Calculated properties

Formula & Space group & Case & Functional & Result \\
\hline
HfVSe4 & Pc & -0.75% biaxial strain in the (001) plane & SevenNet-l3i5 (machine-learned potential) & energy relative to the unstrained structure 0.740 meV atom⁻¹; average in-plane normal stress (+ tensile, − compressive) -0.716 GPa \\
tetragonal lithium indium oxide & - & +1% uniaxial strain along [001] & LDA & energy relative to the unstrained structure 0.113 meV atom⁻¹; uniaxial tensile stress (negative in compression) 0.637 GPa \\
tetragonal potassium niobate & - & +0.8% uniaxial strain along [100] & PBEsol & energy relative to the unstrained structure 0.795 meV atom⁻¹; uniaxial tensile stress (negative in compression) 2.641 GPa \\
w-indium nitride & - & +0.75% biaxial strain in the (10-10) plane & PBE & energy relative to the unstrained structure 1.019 meV atom⁻¹; average in-plane normal stress (+ tensile, − compressive) 1.550 GPa \\
β-silicon nitride & - & +1% biaxial strain in the (0001) plane & PBEsol+D3(BJ) & energy relative to the unstrained structure 3.566 meV atom⁻¹; average in-plane normal stress (+ tensile, − compressive) 5.390 GPa \\
Zn$_{5}$S$_{3}$Se$_{2}$ & #160 & +2% uniaxial strain along [1-100], other dimensions held & PBE & energy relative to the unstrained structure 2.590 meV atom⁻¹; uniaxial tensile stress (negative in compression) 2.051 GPa \\
HgZnS2 & P63mc & +2.4% uniaxial strain along [11-20], other dimensions held & MACE-MPA-0+D3(BJ) (machine-learned potential) & energy relative to the unstrained structure 3.497 meV atom⁻¹; uniaxial tensile stress (negative in compression) 2.022 GPa \\
rock-salt PbTe & Fm-3m & -1% biaxial strain in the (001) plane & WC & energy relative to the unstrained structure 2.871 meV atom⁻¹; average in-plane normal stress (+ tensile, − compressive) -1.418 GPa \\
indium sulfide & #166 & -0.75% biaxial strain in the (0001) plane & r2SCAN+rVV10 & energy relative to the unstrained structure 1.280 meV atom⁻¹; average in-plane normal stress (+ tensile, − compressive) -1.177 GPa \\
MgZnO$_{2}$ & #166 & -1% uniaxial strain along [0001] & rigid-ion Morse (force field) & energy relative to the unstrained structure 0.818 meV atom⁻¹; uniaxial tensile stress (negative in compression) -2.806 GPa \\
AgCu$_{5}$Sn$_{2}$ & #6 & +0.75% uniaxial strain along [100] & PET-OMAD-S (machine-learned potential) & energy relative to the unstrained structure 0.171 meV atom⁻¹; uniaxial tensile stress (negative in compression) 0.499 GPa \\
TaNb3O8 & C2/m & +1% uniaxial strain along [100] & MACE-MPA-0 (machine-learned potential) & energy relative to the unstrained structure 0.508 meV atom⁻¹; uniaxial tensile stress (negative in compression) 1.371 GPa \\